{"formula": "a free-standing (01-12) film of 8 cation layers cut from α (corundum, R-3c) Al2O3", "case": "indexed on a 4.8 × 4.8 × 13.0 Å cell, 2×2 cell, bare, doped with 1 La for Al per 97 Å² cell, dopants in the outermost cation layer", "xc": "PBEsol on r2SCAN+rVV10 geometries", "remark": "not checked against measurements", "solution energy (taking up hexagonal La2O3 and giving off corundum) [eV per La]": -0.494, "dopant-induced shift in the vacuum-level step ΔE_vac (dopant side minus far side) [eV]": -1.24}
{"formula": "a free-standing (111) film of 6 cation layers cut from monoclinic (P21/c) HfO2", "case": "bare, doped with 1 La for Hf and 1 interstitial H per 49 Å² cell, dopants in the outermost cation layer", "xc": "PBEsol on r2SCAN+rVV10 geometries", "remark": "not checked against measurements", "solution energy relative to hexagonal La2O3, H2O and monoclinic HfO2 [eV per La]": -1.769, "dopant-induced shift in the vacuum-level step ΔE_vac (dopant side minus far side) [eV]": -0.96}
{"formula": "6-cation-layer rutile (P42/mnm) TiO2(110) slab in vacuum", "case": "bare 2×1 supercell of 38 Å² with 1 La substituting for Ti and 1 interstitial H, dopants in cation layer 2 from the surface", "xc": "r2SCAN+rVV10", "remark": "not checked against measurements", "solution energy (taking up hexagonal La2O3 and H2O and giving off rutile TiO2) [eV per La]": 0.840, "dopant-induced shift in the vacuum-level step ΔE_vac (dopant side minus far side) [eV]": 0.47}
{"formula": "a free-standing (-111) film of 6 cation layers cut from monoclinic (P21/c) ZrO2", "case": "2×1 cell, bare, doped with 2 La for Zr and 1 O vacancy per 89 Å² cell, dopants in the middle layers", "xc": "r2SCAN+rVV10", "remark": "not checked against measurements", "ΔE_sol(La) (hex. La2O3 in, monoclinic ZrO2 out) [eV per La]": 1.037, "abs. change in face-to-face E_vac offset (doped vs. undoped) [eV]": 0.33}